Calculated properties

compound & space group & case & theory & remark & log10 of the vacancy-to-host-atom ratio at which half of the phosphorus is trapped at 100 °C & log10 of the vacancy-to-host-atom ratio at which half of the phosphorus is trapped at 400 °C & log10 of the vacancy-to-host-atom ratio at which half of the phosphorus is trapped at 800 °C \\
\hline
cubic tantalum monocarbide (TaC) & Fm-3m & P bound to the C vacancy & PBEsol on rescaled r²SCAN geometries & not checked against measurements; the small cell strains the interstitial, raising its energy & -70.1 & -38.4 & -23.7 \\
tetragonal dititanium nitride (Ti2N) & P42/mnm & P bound to the N vacancy & RPBE on rescaled r²SCAN geometries & not checked against measurements; the lowest interstitial has a host atom off its site, which may take a high barrier to reach; in the undisturbed crystal it would dissolve less, bind to vacancies more strongly and perhaps move faster & -25.0 & -13.7 & -8.4 \\
tetragonal iridium dioxide (IrO2) & P42/mnm & P bound to the O vacancy & PBEsol on rescaled r²SCAN geometries & not checked against measurements & -42.1 & -23.4 & -14.8 \\
orthorhombic iridium monosilicide (IrSi) & Pnma & P bound to the Ir vacancy & r2SCAN & not checked against measurements; the lowest interstitial has a host atom off its site, which may take a high barrier to reach; in the undisturbed crystal it would dissolve less, bind to vacancies more strongly and perhaps move faster & -25.2 & -13.8 & -8.6 \\